| Crystal | Space group | System | Method | Remark | Result |
|---|---|---|---|---|---|
| CrIr2Rh intermetallic | I-4m2, #119 | - | DFT (LDA) | - | net spin moment 0.3 μB per atom |
| MgLa2MnO6 | R-3 | - | DFT-r2SCAN | - | maximum spin magnetic moment on a single atom 2.597 Bohr magnetons |
| Cu2SiSe4 | I-42m, #121 | - | EV93 | - | D(E) averaged from about 0.4 eV below to about 0.4 eV above E_F 0.718 states/eV per atom |
| magnesium cadmium mercury sulfide MgCdHgS3 | Imm2, #44 | (010) facet, 6.2 Å film | DFT-HSE06 | - | average nearest-neighbor distance 2.454 angstrom; geometric slab thickness excluding atomic radii 4.473 angstrom; smallest interatomic separation 2.373 angstrom |
| VFe2Sn3 intermetallic | Cmmm, #65 | - | GAM | doubtful: it includes the strain energy of another functional's geometry | E_f 0.1 eV/atom |
| tantalum silver sulfide TaAgS2 | P6_3/mmc, #194 | (10-10) facet, 5.7 Å film | DFT-r2SCAN | - | average nearest-neighbor distance 2.412 angstrom; geometric slab thickness excluding atomic radii 3.700 angstrom; smallest interatomic separation 2.381 angstrom |
| HfSTe | P2/m, #10 | sheet, 2 layers | PET-MAD-S 1.6+D3(BJ) (machine-learned potential) | - | cleavage energy E_cl 0.4 J m-2 |
| gold indium bismuth antimonide Au3In3BiSb2 | P3m1, #156 | - | DFT-PBEsol | - | incompressibility 76 GPa |
| stannite Cu2CdSnS4 | I-42m | Si substituting for Cu, 1 in 8 | DFT-r2SCAN | - | substitutional energy 2.1 eV |
| PdCu4In intermetallic | F-43m, #216 | neutral palladium-on-indium antisite defect (Pd_In), 24-atom cell | DFT-r2SCAN | - | D(E) averaged from about 0.4 eV below to about 0.4 eV above E_F 0.369 states/eV per atom |
| Mg2Ir5AlB2 | P4/mbm | Fe substituting for Ir (4-fold site), 1 in 20 | DFT-PBEsol | - | D(E) averaged from about 0.4 eV below to about 0.4 eV above E_F 0.357 states/eV per atom; spin polarisation near the Fermi level -10.30 %; total spin moment per cell 1.1 Bohr magnetons; maximum spin magnetic moment on a single atom 1.137 Bohr magnetons |
| Ni2SiO4 | Fd-3m, #227 | palladium substitutional on nickel (Pd_Ni), 1 in 8 | DFT-r2SCAN | - | substitutional energy 2.8 eV |
| TiTa2Mo3 | P4/mmm | (110) surface, 9.0 Å film | DFT-r2SCAN | - | computed VBM–CBM gap 0.0 eV |
| scandium zirconium phosphide ScZr2P | Cmcm, #63 | boron substitutional on phosphorus (B_P), 1 in 6 | DFT-r2SCAN | - | D(E) averaged from about 0.4 eV below to about 0.4 eV above E_F 0.799 states/eV per atom |
| Ti4Co7Ge3Si3 | R3m, #160 | - | DFT-r2SCAN | - | unit cell dimension a 10.62 angstrom; c lattice constant 6.516 angstrom |
| Ti2VB2 | P4/mbm | neutral He interstitial, 30-atom cell, from the pure elements | LAK | doubtful: it includes the strain energy of another functional's geometry | E_form 3.2 eV |